Calculated properties

Compound, Space group, Method, g(E_F) [per eV per atom]
YAg2Ga2 intermetallic, #139, r2SCAN, 0.45